Calculated properties

We ran harmonic transition-state theory on optB88-vdW//rev-vdW-DF2 on the reaction H2* → 2 H* on Mo(110) precovered with 1.1 PhEt per nm² (1.75 nm² cell, PhEt: ethylbenzene) (remark: the same calculation in rev-vdW-DF2 missed its lab check on clean surfaces' barriers; it may split as it lands) and found that its log10 of the rate constant of the forward reaction in s⁻¹ at 200 °C is 12.9, its log10 of the rate constant of the forward reaction in s⁻¹ at 300 °C is 12.9 and its log10 of the rate constant of the forward reaction in s⁻¹ at 400 °C is 13.0.

When the reaction Ru(cyclo[CH2CHCHCHCHCH])* → Ru* + cyclo[CH2CHCHCHCHCH]* on Ru(0001) precovered with 9.8 O per nm² (surface cell area 1.02 nm²) is calculated with harmonic transition-state theory on r²SCAN+rVV10//rev-vdW-DF2 (remark: the same calculation in rev-vdW-DF2 missed its lab check on clean surfaces' barriers; the barrier may be too high, as the path starts above the reactants' lowest state; the layer rearranges into a higher form than its reference, and a lower one may exist; DFT didn't follow the whole path), the log10 of the rate constant of the forward reaction in s⁻¹ at 200 °C is -17.5, the log10 of the rate constant of the forward reaction in s⁻¹ at 300 °C is -12.4 and the log10 of the rate constant of the forward reaction in s⁻¹ at 400 °C is -8.9.

When the surface reaction MoOBr$_{3}$(ads) → MoBr$_{3}$(ads) + O(ads) on the Mo/N-terminated (001) plane of β-Mo$_{2}$N is calculated with harmonic transition-state theory on optB88-vdW//rev-vdW-DF2 (remark: the same calculation in rev-vdW-DF2 missed its lab check on barriers; a much lower path may exist; a reactant or product has no intact minimum), the log10 of the rate constant of the forward reaction in s⁻¹ at 200 °C is -0.7, the log10 of the rate constant of the forward reaction in s⁻¹ at 300 °C is 1.8 and the log10 of the rate constant of the forward reaction in s⁻¹ at 400 °C is 3.5.

We ran harmonic transition-state theory on optB88-vdW//rev-vdW-DF2 on the loss of one H atom from adsorbed CH$_{3}$CCH to the Al/Co-terminated CoAl(110) surface, leaving CH$_{3}$CC* and H* (remark: the same calculation in rev-vdW-DF2 missed its lab check on barriers) and found that its log10 of the rate constant of the forward reaction in s⁻¹ at 200 °C is 4.4, its log10 of the rate constant of the forward reaction in s⁻¹ at 300 °C is 6.2, its log10 of the rate constant of the forward reaction in s⁻¹ at 400 °C is 7.4, its log10 of the reverse rate coefficient in s⁻¹ per surface site at 300 °C, for unit coverages of the reacting species is 5.4 and its log10 of the reactive uptake coefficient per gas-surface collision at T = 300 °C is 0.0.

We ran harmonic transition-state theory on optB88-vdW//rev-vdW-DF2 on the transfer of one hydrogen atom from AlH(CH$_{3}$)$_{2}$* to the surface, leaving Al(CH$_{3}$)$_{2}$*, on Al/Sc-terminated Al$_{3}$Sc(111) at an initial coverage of 16.4 Al* per nm² (surface cell area 1.16 nm²) (remark: the same calculation in rev-vdW-DF2 missed its lab check on clean surfaces' barriers; the surface itself rearranges; the layer rearranges into a lower form than its reference; an adsorbed state may be short-lived; the barrier may be too high, as the path starts above the reactants' lowest state; counts from the reactant's rearranged layer) and found that its log10 of the rate constant of the forward reaction in s⁻¹ at 200 °C is 8.5, its log10 of the rate constant of the forward reaction in s⁻¹ at 300 °C is 9.4, its log10 of the rate constant of the forward reaction in s⁻¹ at 400 °C is 10.0 and its log10 of the reverse rate coefficient in s⁻¹ per surface site at 300 °C, for unit coverages of the reacting species is 10.1.

We ran harmonic transition-state theory on RPBE//rev-vdW-DF2 on the reaction CH3C* → CH3* + C* on Al/Ni-terminated NiAl(110) and found that its log10 of the rate constant of the forward reaction in s⁻¹ at 200 °C is -3.0, its log10 of the rate constant of the forward reaction in s⁻¹ at 300 °C is -0.2, its log10 of the rate constant of the forward reaction in s⁻¹ at 400 °C is 1.8 and its log10 of the reverse rate coefficient in s⁻¹ per surface site at 300 °C, for unit coverages of the reacting species is 7.8.

When the reaction Pt(CH3)2(cod)* → Pt(CH3)2* + cod* on Si-terminated PtSi(011) (axes b < a < c) (cod: 1,5-cyclooctadiene) is calculated with harmonic transition-state theory on r²SCAN+rVV10//rev-vdW-DF2 (remark: the same calculation in rev-vdW-DF2 missed its lab check on barriers; it probably has a faster way to split; DFT didn't follow the whole path; the saddle is mainly another motion than the bond's breaking), the log10 of the rate constant of the forward reaction in s⁻¹ at 200 °C is 2.4, the log10 of the rate constant of the forward reaction in s⁻¹ at 300 °C is 4.5, the log10 of the rate constant of the forward reaction in s⁻¹ at 400 °C is 6.0 and the log10 of the reactive uptake coefficient per gas-surface collision at T = 300 °C is 0.0.

When the reaction AlCpI2* → AlI2* + (Cp)* on Al/Ir-terminated IrAl(110) is calculated with harmonic transition-state theory on r²SCAN+rVV10//rev-vdW-DF2 (remark: the same calculation in rev-vdW-DF2 missed its lab check on barriers; further bonds break past the saddle), the log10 of the rate constant of the forward reaction in s⁻¹ at 200 °C is 4.1, the log10 of the rate constant of the forward reaction in s⁻¹ at 300 °C is 5.7, the log10 of the rate constant of the forward reaction in s⁻¹ at 400 °C is 6.9, the log10 of the reverse rate coefficient in s⁻¹ per surface site at 300 °C, for unit coverages of the reacting species is 8.4 and the log10 of the reactive uptake coefficient per gas-surface collision at T = 300 °C is 0.0.

We ran harmonic transition-state theory on rev-vdW-DF2 on the reaction Ir(MeCp)(cod)* → Ir(cyclo[C(CH2)CHCHCHCH])(cod)* + H* on Ir(111) (cod: 1,5-cyclooctadiene) (remark: this method missed its lab check on barriers) and found that its log10 of the rate constant of the forward reaction in s⁻¹ at 200 °C is 6.8, its log10 of the rate constant of the forward reaction in s⁻¹ at 300 °C is 7.9, its log10 of the rate constant of the forward reaction in s⁻¹ at 400 °C is 8.7, its log10 of the reverse rate coefficient in s⁻¹ per surface site at 300 °C, for unit coverages of the reacting species is -15.8 and its log10 of the reactive uptake coefficient per gas-surface collision at T = 300 °C is 0.0.

When SiF* → F* + Si* on the Si-terminated C54-TiSi$_{2}$(111) surface is calculated with harmonic transition-state theory on RPBE//rev-vdW-DF2 (remark: the surface itself rearranges), the log10 of the rate constant of the forward reaction in s⁻¹ at 200 °C is 3.6, the log10 of the rate constant of the forward reaction in s⁻¹ at 300 °C is 5.2, the log10 of the rate constant of the forward reaction in s⁻¹ at 400 °C is 6.4 and the log10 of the reverse rate coefficient in s⁻¹ per surface site at 300 °C, for unit coverages of the reacting species is 4.6.

We ran harmonic transition-state theory on rev-vdW-DF2 on the loss of one H atom from adsorbed Ti(NH$_{2}$)Br$_{3}$ to the N/Ti-terminated TiN(100) surface, leaving Ti(NH)Br$_{3}$* and H* (remark: this method missed its lab check on barriers) and found that its log10 of the rate constant of the forward reaction in s⁻¹ at 200 °C is 0.2, its log10 of the rate constant of the forward reaction in s⁻¹ at 300 °C is 2.4, its log10 of the rate constant of the forward reaction in s⁻¹ at 400 °C is 4.0 and its log10 of the reverse rate coefficient in s⁻¹ per surface site at 300 °C, for unit coverages of the reacting species is 7.8.

We ran harmonic transition-state theory on rev-vdW-DF2 on cyclo[CH(O)CHCHCHCH]_ad → CHCHCHCHCHO_ad on the (111) surface of Rh (remark: this method missed its lab check on barriers) and found that its log10 of the rate constant of the forward reaction in s⁻¹ at 200 °C is 6.6, its log10 of the rate constant of the forward reaction in s⁻¹ at 300 °C is 7.7, its log10 of the rate constant of the forward reaction in s⁻¹ at 400 °C is 8.6 and its decadic logarithm of the backward rate coefficient in s⁻¹ at 300 °C is 3.8.